Calculations on interstitial H in SrTeO4 [Pbcn] with r2SCAN with HSE06 band edges yield a trap level Et − Ev (+1/-1) of 3.22 eV and a trap depth Ec − Et (+1/-1) of 1.10 eV.
With r2SCAN+rVV10 with HSE06 band edges, we obtain for Cd_Cu in CuCdAlTe3 [No. 8] a trap level Et − Ev (+1/0) of 1.49 eV and a donor ionization energy (+1/0) of 0.02 eV.
Calculations on H_i in DyPSe3S [No. 2] with r2SCAN+rVV10 with HSE06 band edges (remark: further charges may be stable; 4f levels left out) yield a trap level Et − Ev (+1/-1) of 1.54 eV and a trap depth Ec − Et (+1/-1) of 0.59 eV.
With hybrid DFT (HSE06), we obtain for V_Al in theta-alumina (remark: v_Al(+2) can rearrange into a lower defect; the host may rearrange around v_Al(+2); the host may rearrange around v_Al(+1)) a trap level Et − Ev (+2/+1) of 0.08 eV and a trap depth Ec − Et (+2/+1) of 6.49 eV.
With hybrid DFT (HSE06), we obtain for Be on B's site in Cs3B6H12Se4Br [P63mc] (site 6c at 0.44 0.56 0.67) a trap level Et − Ev (+1/-1) of 2.26 eV and a trap depth Ec − Et (+1/-1) of 3.36 eV.
With r2SCAN with HSE06 band edges, we obtain for Nb on Mo's site in TmMoO4F [C2/m] (remark: further charges may be stable; 4f levels left out) an acceptor ionization energy (0/-1) of 1.60 eV and a trap depth Ec − Et (0/-1) of 3.62 eV.
With hybrid DFT (HSE06), we obtain for Pr_Mg in magnesium chloride diammoniate [No. 12] (remark: The perfect crystal gains by a distortion that a defect or a carrier set off in another calculation, so it is probably unstable at 0 K, and these numbers are for the undistorted form; 4f levels left out) a trap level Et − Ev (+1/0) of 5.08 eV and a donor ionization energy (+1/0) of 1.29 eV.
Calculations on a vanadium-for-tungsten substitution in 3R-tungsten disulfide [No. 160] with r2SCAN+rVV10 with HSE06 band edges yield an acceptor ionization energy (0/-1) of 0.09 eV and a trap depth Ec − Et (0/-1) of 1.51 eV.
Calculations on V_P in Sr3ScP3 [No. 14] (Wyckoff 4e, x = 0.38, y = 0.08, z = 0.66) with DD-RSH-CAM yield a trap level Et − Ev (+3/+2) of 0.30 eV, a trap depth Ec − Et (+3/+2) of 2.38 eV, a trap level Et − Ev (+2/+1) of 1.23 eV, a trap depth Ec − Et (+2/+1) of 1.45 eV, a trap level Et − Ev (+1/0) of 2.34 eV and a donor ionization energy (+1/0) of 0.34 eV.
Calculations on C_O in α-PbO2-type germanium dioxide [No. 60] with DD-RSH-CAM (remark: further charges may be stable) yield a trap level Et − Ev (+1/0) of 3.15 eV, a donor ionization energy (+1/0) of 2.10 eV, an acceptor ionization energy (0/-1) of 3.90 eV and a trap depth Ec − Et (0/-1) of 1.35 eV.
Calculations on W on Tb's site in Tb3WO6(BO3) [P63] with hybrid DFT (HSE06) (remark: 4f levels left out) yield a trap level Et − Ev (+3/+2) of 2.72 eV, a trap depth Ec − Et (+3/+2) of 2.14 eV, a trap level Et − Ev (+2/+1) of 3.65 eV, a trap depth Ec − Et (+2/+1) of 1.21 eV, a trap level Et − Ev (+1/0) of 3.82 eV and a donor ionization energy (+1/0) of 1.04 eV.
Calculations on S vacancy in Cu2MgSiS4 [I-42m] with hybrid DFT (HSE06) yield a trap level Et − Ev (+2/0) of 0.47 eV, a trap depth Ec − Et (+2/0) of 2.50 eV, an acceptor ionization energy (0/-1) of 2.43 eV, a trap depth Ec − Et (0/-1) of 0.55 eV, a trap level Et − Ev (-1/-2) of 2.54 eV and a trap depth Ec − Et (-1/-2) of 0.43 eV.
With hybrid DFT (HSE06), we obtain for Cl on O's site in gamma-Y2Si2O7 [P21/c] (site 4e at 0.29 0.55 0.14) a trap level Et − Ev (+1/-1) of 5.25 eV and a trap depth Ec − Et (+1/-1) of 1.47 eV.
With DFT (r2SCAN), we obtain for Al_Sc–Mg_Sc in cubic scandium oxide (remark: the host may rearrange around Al_Sc–Mg_Sc(+1)) a trap level Et − Ev (+1/0) of -0.03 eV.
Calculations on As on Al's site in zinc-blende AlAs [F-43m] with r2SCAN with HSE06 band edges yield a trap level Et − Ev (+2/+1) of 0.55 eV, a trap depth Ec − Et (+2/+1) of 1.54 eV, a trap level Et − Ev (+1/0) of 1.08 eV and a donor ionization energy (+1/0) of 1.01 eV.
Calculations on Al_Zn in BaZn(CO3)F2 [No. 176] with hybrid DFT (HSE06) yield a trap level Et − Ev (+1/0) of 6.25 eV, a donor ionization energy (+1/0) of 0.89 eV, an acceptor ionization energy (0/-1) of 6.25 eV and a trap depth Ec − Et (0/-1) of 0.89 eV.
Calculations on holmium on the sodium site in Rb2NaHoF6 [I4/m, #87] with hybrid DFT (HSE06) (remark: further charges may be stable; 4f levels left out) yield a trap level Et − Ev (+2/+1) of 7.63 eV, a trap depth Ec − Et (+2/+1) of 1.26 eV, a trap level Et − Ev (+1/0) of 7.96 eV and a donor ionization energy (+1/0) of 0.93 eV.
Calculations on Ca_Hf–Lu_Hf in monoclinic hafnium oxide [No. 14] with PBE0 (remark: the host may rearrange around Ca_Hf–Lu_Hf(+1); the host may rearrange around Ca_Hf–Lu_Hf(0)) yield a trap level Et − Ev (+1/0) of 0.70 eV.
With DD-RSH-CAM, we obtain for V_N in w-boron nitride [No. 186] (remark: further charges may be stable) a trap level Et − Ev (+3/+2) of 0.88 eV, a trap depth Ec − Et (+3/+2) of 6.49 eV, a trap level Et − Ev (+2/+1) of 1.03 eV, a trap depth Ec − Et (+2/+1) of 6.35 eV, a trap level Et − Ev (+1/-3) of 4.77 eV and a trap depth Ec − Et (+1/-3) of 2.60 eV.
Calculations on F_Te in tetradymite-type Sb2Te2Se with r2SCAN+rVV10 with HSE06 band edges (remark: further charges may be stable) yield a trap level Et − Ev (+1/-1) of 0.31 eV and a trap depth Ec − Et (+1/-1) of 0.04 eV.
Calculations on V_P in MgCuP [No. 62] with hybrid DFT (HSE06) yield a trap level Et − Ev (+1/0) of 0.49 eV and a donor ionization energy (+1/0) of 0.00 eV.
With r2SCAN with HSE06 band edges, we obtain for Co_Mg in Rb4Mg3H10 [No. 64] (position 4a, x/a = 0, y/b = 0, z/c = 0) (remark: further charges may be stable) a trap level Et − Ev (+3/+1) of 0.66 eV, a trap depth Ec − Et (+3/+1) of 3.80 eV, a trap level Et − Ev (+1/0) of 3.25 eV, a donor ionization energy (+1/0) of 1.21 eV, an acceptor ionization energy (0/-1) of 3.70 eV and a trap depth Ec − Et (0/-1) of 0.76 eV.
With r2SCAN with HSE06 band edges, we obtain for V_O in strontium gallate [No. 4] (position 2a, x/a = 0.43, y/b = 0.17, z/c = 0.26) (remark: further charges may be stable) a trap level Et − Ev (+2/0) of 2.30 eV and a trap depth Ec − Et (+2/0) of 2.51 eV.
Calculations on Sn_Sb in schafarzikite-type zinc antimonite with r2SCAN with HSE06 band edges yield an acceptor ionization energy (0/-1) of 1.50 eV and a trap depth Ec − Et (0/-1) of 2.12 eV.
With DD-RSH-CAM, we obtain for Ag_Ti in Ag2Ti4O9 [No. 12] (atomic position 4i: 0.3, 0, 0.61) a trap level Et − Ev (-2/-3) of 1.35 eV and a trap depth Ec − Et (-2/-3) of 2.90 eV.
With hybrid DFT (HSE06), we obtain for Si_Sb in Ba2ScSbO6 [No. 225] an acceptor ionization energy (0/-1) of 1.12 eV and a trap depth Ec − Et (0/-1) of 4.23 eV.
Calculations on Sc_i in SrSc2S4 [No. 62] with r2SCAN with HSE06 band edges (remark: further charges may be stable) yield a trap level Et − Ev (+3/+2) of 1.45 eV, a trap depth Ec − Et (+3/+2) of 0.88 eV, a trap level Et − Ev (+2/+1) of 2.07 eV and a trap depth Ec − Et (+2/+1) of 0.26 eV.
With hybrid DFT (HSE06), we obtain for As_Si–V_Si in α-quartz silica [No. 154] (remark: As_Si–v_Si(+1) may not be converged) a trap level Et − Ev (+1/0) of 2.47 eV and a donor ionization energy (+1/0) of 5.31 eV.
With hybrid DFT (HSE06), we obtain for Mg_Cu in AgCu2NbSe4 [No. 111] a trap level Et − Ev (+1/0) of 1.38 eV and a donor ionization energy (+1/0) of 0.64 eV.
With hybrid DFT (HSE06), we obtain for Sb_Sn in Ag2SnSe3 [No. 44] a trap level Et − Ev (+1/0) of 0.03 eV and a donor ionization energy (+1/0) of 0.08 eV.
Calculations on Cl_O in BaZn(BO3)F [No. 174] with hybrid DFT (HSE06) yield a trap level Et − Ev (+1/0) of 4.78 eV, a donor ionization energy (+1/0) of 0.69 eV, an acceptor ionization energy (0/-1) of 4.85 eV and a trap depth Ec − Et (0/-1) of 0.63 eV.
With r2SCAN+rVV10 with HSE06 band edges, we obtain for Pb_Tl in thallium bismuth sulfide [No. 166] a trap level Et − Ev (+1/0) of 0.83 eV and a donor ionization energy (+1/0) of 0.00 eV.